Compound  Symmetry  System  Method  Remark  Result  experiment
tetragonal La$_2$NiAl$_4$Ge$_2$  I4/mmm, No. 139  (101) face, film thickness 8.3 Å  DFT (PBEsol)  -  electron work function 3.54 eV  -
BaIr2Sn2  I4/mmm  neutral Ba vacancy, 25-atom cell  MS-B86bl  -  density of electronic states g(E) within roughly 0.4 eV on either side of the Fermi level 0.362 states/eV per atom  -
tetragonal LiUN$_2$  I4$_1$/amd, No. 141  (001) face, film thickness 13.8 Å  PBEsol+D3(BJ)  -  electron work function 1.83 eV  -
tetragonal ordered Co$_5$Mo$_{0.5}$W$_{0.5}$Si$_4$  I4/mmm, No. 139  -  BEEF-vdW  doubtful: it includes the strain energy of another functional's geometry  formation energy per atom -0.33 eV/atom  -
orthorhombic Si$_{13}$C  Imm2, No. 44  P$_{Si}$ center (site 3 of 7), dopant: P, 7.69%  r2SCAN meta-GGA  -  unit cell dimension a 3.822 Å; b-axis lattice constant 26.09 Å; c-axis length 5.121 Å; mean distance between the dopant and the closest atom 1.840 Å; change in cell volume per atom -1.586 %  -
LaN2  Fm-3m  -  r2SCAN+SOC  -  V/N 16.5 Å^3/atom  -
tetragonal Fe$_{10}$B$_4$GaGe  I422, No. 97  -  r2SCAN meta-GGA  -  V/N 10.3 Å^3/atom  -
cubic TiMo$_3$  Fm$\bar{3}$m, No. 225  (110) face, film thickness 11.0 Å  HSE06 hybrid DFT  -  electron work function 4.55 eV  -
HgZnTe2  P1  Al substituting for Zn (site 1 of 3), 1 in 6  r2SCAN meta-GGA  -  unit cell dimension a 4.491 Å; b-axis lattice constant 7.339 Å; c-axis length 12.00 Å; average of the 4 shortest interatomic distances from the doping site 2.668 Å; change in cell volume per atom 1.637 %  -
tetragonal Ni$_2$AuZn  I$\bar{4}$m2, No. 119  -  SevenNet-l3i5 (machine-learned potential)  -  bulk modulus K 140 GPa  -
orthorhombic Sr$_2$OSe  Cmcm, No. 63  -  r2SCAN meta-GGA  -  V/N 25.6 Å^3/atom  -
rutile tin dioxide  P4$_2$/mnm, No. 136  -  HSE06 hybrid DFT  -  theoretical band gap 2.90 eV  band gap 3.5 eV (n-type electrode)
rhombohedral Pt$_5$Pd$_3$  R$\bar{3}$m, No. 166  Ni$_{Pd}$ center, 1/12 substitution  HSE06 hybrid DFT  doubtful  net spin magnetic moment per cell 17.23 μB  -
A15 niobium-tin  Pm$\bar{3}$n, No. 223  -  HSE06 hybrid DFT  -  density of electronic states g(E) within roughly 0.4 eV on either side of the Fermi level 0.949 states/eV per atom  -
triclinic Pd$_2$BiO$_4$  P$\bar{1}$, No. 2  Pb$_{Bi}$ center, 1/4 substitution  DFT (PBEsol)  -  ΔE$_{sub}$ 0.22 eV  -
Co$_2$Pt  -  (001) slab, ~11 Å thick, outermost Co replaced by Rh  r2SCAN meta-GGA  -  maximum local spin moment 2.097 μB  -